First-principles data

Q: What does r²SCAN-D4//ωB97X-D3(BJ) give for the ligand-exchange pathway from PtCl2(CO)2 + SiH2Cl2 to PtHCl(CO)2 + SiHCl3 in the gas phase (remark: not checked against measurements)?
A: The Δ‡H at 298 K (singlet PES, referenced to separated reactants) is 97.1 kJ/mol.

Q: What does r²SCAN+rVV10 give for GeH4 on the bare TiN(100) surface (undissociated, 0.86 molecules/nm²) (remark: the program warned about an electronic state)?
A: The E_def,surf is 0.01 eV, the E(adsorbate in adsorbed geometry) − E(relaxed free adsorbate) is 0.01 eV, the interaction energy of the deformed adsorbate and surface is -0.47 eV, the nonlocal dispersion component of E_ads is -0.22 eV, the ΔE_ZPE on adsorption is 0.04 eV and the highest harmonic vibrational frequency of the adsorbate is 2165 cm⁻¹.

Q: What does binary-encounter-Bethe (BEB) theory on Hartree-Fock orbitals with an ωB97M-V threshold give for gaseous Zn(nPr) (name: propylzinc) (remark: not checked against measurements)?
A: The total electron-impact ionization cross section at 8 eV is 0.225 Å², the total electron-impact ionization cross section at 10 eV is 0.710 Å², the total electron-impact ionization cross section at 12 eV is 1.29 Å², the total electron-impact ionization cross section at 15 eV is 2.49 Å², the total electron-impact ionization cross section at 20 eV is 4.90 Å² and the total electron-impact ionization cross section at 30 eV is 8.31 Å².

Task: estimate the ωB97M-V/SMD//B3LYP-D4 with no outer waters result for [PbF4]²⁻(aq) (disphenoidal geometry, multiplicity 1).
Answer: IAO partial charge of Pb 1.22 e and mean IAO charge of the coordinated fluorine atoms -0.81 e

Task: estimate the ωB97M-V//ωB97X-D3(BJ) result for the TiH2Cl + H channel of gas-phase TiH3Cl dissociation (remark: not checked against measurements).
Answer: bond dissociation energy D_0 2.20 eV

Q: What does LAK give for C at O's lattice site in an m-ZrO2(010) stack between TiN(001) electrodes, excess O 5.5 nm⁻² (site coordinated to 1 Ti and 2 Zr, 0.8 Å from the electrode's surface plane at interface 1, 9.2×10¹³ cm⁻²) (remark: one site in one model; the defect moves or rebonds away from this site; includes another atom's leaving its site; includes a wider rearrangement of the stack; only its sign was checked against measurements)?
A: The change in the barrier to electrons at the gate electrode (positive when the effective work function goes up) is 0.17 eV.

Task: estimate the ωB97M-V/SMD//B3LYP-D4 result for In–P bond cleavage in In(OH)2(H2O)-PH2 (a cluster model of InP) by OH⁻ in aqueous solution (microsolvated by 3 additional H2O, c(etchant) = 1 mol/L, bond hydrolysis) (remark: this method missed its lab check; includes the metal's uptake of water; the metal may hold too few waters).
Answer: Gibbs energy change ΔG for forming the prereaction complex from the separated reactants at 25 °C -37.0 kJ/mol, G_rel of the first TS (In-O forming, In-P breaking) at 25 °C, referenced to the free reactants 78.8 kJ/mol, Gibbs energy of the intermediate relative to the separated reactants (with the bond broken and no new group other than water on the metal, 25 °C) 61.4 kJ/mol, ΔG(separated reactants → TS2) at 25 °C (H transfer) 64.9 kJ/mol and Gibbs free energy of the product complex relative to the separated reactants at 25 °C -6.0 kJ/mol

Task: estimate the r²SCAN+rVV10 result for wurtzite GaN in which Zn replaces 12.5% of the cations and 4.17% of the N sites are left vacant for charge compensation (zero external stress, random alloy modelled by one Ga42Zn6N46 SQS) (remark: not checked against measurements).
Answer: lattice parameter a 3.196 Å and c-axis lattice parameter 5.203 Å

Q: What does DFT-PBEsol give for interstitial W in C (space group Fd-3m) (neutral) (remark: from a small supercell, whose images affect the defect strongly)?
A: The distance between W and its nearest C neighbour is 1.76 Å, the W–C stretching force constant for the nearest C atom is 47.7 eV/Å², the tungsten–carbon separation for the 2nd through 4th closest neighboring carbon atoms is 1.85 Å, the bond-stretching force constant between tungsten and each of its 2nd to 4th closest carbon atoms is 38.7 eV/Å², the d(W–C) for the 5th nearest C atom is 1.99 Å and the spring constant along the line from tungsten to the 5th closest carbon atom is 21.2 eV/Å².

Task: estimate the r²SCAN+rVV10 result for a metal–ferroelectric–metal stack (P4mm BaTiO3 (001) film, CoAl (001) electrodes with Co termination, short-circuited) (17 cation planes with TiO2 outermost, CoAl (structure type CsCl) strained to the film's in-plane cell, sharp-interface monodomain model) (remark: not checked against measurements).
Answer: out-of-plane strain at the film center relative to bulk with the same in-plane lattice parameters -0.4 % and bulk ⟨Δz⟩ (mean out-of-plane polar cation–anion offset) 0.14 Å

Q: What does r²SCAN on HSE06 geometries give for V(O) in argutite (GeO2) (charge +1, spin 1/2, about C2v symmetry, nucleus: Ge with 6 O at 1.87 to 1.95 Å, 3.41 Å from the atom with the most spin) (remark: this charge is never the stable one)?
A: The ⁷³Ge quadrupolar coupling constant is 16.9 MHz and the ∫(ρ↑ − ρ↓) dV over the atom's Voronoi cell is 0.019 electrons.

Task: estimate the harmonic transition-state theory on optB88-vdW//rev-vdW-DF2 result for the reaction HI* + O* → OH* + I* on Al/Ni-terminated NiAl(110) (remark: the same calculation in rev-vdW-DF2 missed its lab check on barriers; no saddle, as the path falls straight to the products).
Answer: log10 of the forward reaction rate per site in s⁻¹ at unit coverages and 200 °C 11.3, log10 of the forward reaction rate per site in s⁻¹ at unit coverages and 300 °C 11.3, log10 of the forward reaction rate per site in s⁻¹ at unit coverages and 400 °C 11.3 and log10(k_rev/s⁻¹) at 300 °C, per site at unit coverages 3.9

Q: What does r²SCAN on HSE06 geometries give for the Ge(Si)–V(N) pair in β-Si3N4 (charge 0, spin 1/2, on the N site with 3 Si at a mean 1.73 Å, about Cs symmetry, nucleus: N with 3 Si at 1.74 to 1.75 Å, 1.74 Å from the atom with the most spin)?
A: The ¹⁴N nuclear quadrupole coupling constant is -2.29 MHz and the ∫(ρ↑ − ρ↓) dV over the atom's Voronoi cell is 0.022 electrons.

Task: estimate the CCSD(T)//ωB97X-D3(BJ) result for the electron-attachment-induced fragmentation of vapor-phase GeH(SiH3) into Ge(SiH3)⁻ and neutral H (remark: not checked against measurements).
Answer: 0 K thermochemical threshold energy 1.24 eV

Task: estimate the HSE06 on r²SCAN geometries (VASP) result for Te on Si's site at the extrinsic stacking fault on (111) in Si (space group Fd-3m) (charge 0) (remark: not checked against measurements).
Answer: ΔE_seg (site adjacent to the fault plane, nearest position, negative = segregation favored) -0.069 eV and segregation energy at the lowest-energy site near the fault (negative = bound) -0.109 eV

Q: What does ωB97M-V//ωB97X-D3(BJ) give for the gas-phase dissociation GaMe(SH)⁺ → GaMe⁺ + SH (remark: not checked against measurements)?
A: The dissociation energy at 0 K is 3.21 eV.

Q: What does DD-r²SCAN give for B(Si) in zincblende SiGe (ordered alloy, lowest-energy configuration for each charge state) (remark: the same atoms are lower as another defect; not checked against measurements)?
A: The relaxation volume (charge state -1, electron reservoir at the VBM) is -17.1 Å³, the trace of the relaxation volume tensor for q = -1, EF at the CBM is -14.4 Å³, the formation energy shift per percent of tensile biaxial (001) strain, q = -1, at EF = EV is 120 meV/% and the strain coefficient of the formation energy for uniaxial stress along [110], tension positive, charge state q = -1, EF = VBM is 58 meV/%.

Task: estimate the RPBE-D3//r²SCAN+rVV10 result for clean anatase TiO2(101) with adsorbed MoO2Cl2 (undissociated, 0.86 molecules/nm²) (remark: not checked against measurements; partly dissociated, with a bond stretched by over 18%).
Answer: adsorbate binding energy Eb (more negative = stronger binding) -1.43 eV

Q: What does r²SCAN+rVV10 give for AlN(10-10), with one OH on each top Al and one H on each top N, after replacing 6.5 OH per nm² by F (0.93 nm² slab cell) (remark: the starting surface has a lower form)?
A: The vacuum level shift relative to the unmodified surface, referenced to the electrostatic potential deep in the slab is 1.60 eV.

Task: estimate the r²SCAN+rVV10 result for polar orthorhombic ZrO2 (S.G. 29, Pca21), 1.56% O site vacancies, uncompensated ((111) layer strained -2% along both in-plane axes, Zr32O63 cell, single ferroelectric domain, long axis labeled 1, polarized along axis 3 relative to the fluorite structure) (remark: not checked against measurements).
Answer: e33 piezoelectric coefficient -2.44 C/m², e31 piezoelectric coefficient -1.24 C/m², e32 piezoelectric coefficient -2.06 C/m², e15 piezoelectric coefficient -0.14 C/m² and e24 piezoelectric coefficient 0.74 C/m²

Q: What does transition-state theory on rev-vdW-DF2//r²SCAN+rVV10 give for the reaction Mo(CO)6 → Mo(CO)5* + CO on hydroxylated m-ZrO2(-111), bridging OH coverage 4.5 nm⁻² (cell footprint 1.33 nm², gas pressure set to 10 Pa) (remark: this method missed its lab check on sticking probabilities)?
A: The base-10 logarithm of the per-site net rate in s⁻¹ at 150 °C, assuming no competing reactions is -7.9, the base-10 logarithm of the per-site net rate in s⁻¹ at 250 °C, assuming no competing reactions is -6.5, the base-10 logarithm of the per-site net rate in s⁻¹ at 350 °C, assuming no competing reactions is -5.5 and the base-10 logarithm of the per-site net rate in s⁻¹ at 450 °C, assuming no competing reactions is -4.8.

Task: estimate the ωB97M(2)//PBE0-D3(BJ) result for the gas-phase reaction SiH3(OiPr) → SiH4 + Me2CO (remark: not checked against measurements).
Answer: ΔH_298K for the reaction 130.7 kJ/mol

Q: What does HSE06 on r²SCAN geometries give for an O atom (bonded to 1 In and 3 Zn; 3.34 Å from the defect) at an O vacancy holding one H (charge +1; as H on metal; the missing O was bonded to 2 In and 2 Zn; nearest metals Zn at 1.8 Å, Zn at 1.9 Å, In at 2.2 Å, In at 2.6 Å and Ga at 3.4 Å) in a-In–Ga–Zn–O with cation ratio In:Ga:Zn = 2:1:2 (remark: such values missed their lab check; a learned potential made the glass; the sign means little, as η is near 1)?
A: The NQCC C_Q for ¹⁷O is -2.02 MHz.

Q: What does ωB97M-V/SMD//B3LYP-D4 with no outer waters give for the aqueous conversion of [Zn(CHO2)(H2O)5]⁺ (octahedral, singlet, ligand bound by 1 carboxyl O) to [Zn(CHO2)(H2O)4]⁺ (octahedral, singlet, ligand bound by 2 carboxyl O) (balanced by liquid water; ligand, in any protonation state: formate) (remark: not checked against measurements)?
A: The ΔG°(25 °C) is 2.6 kJ/mol.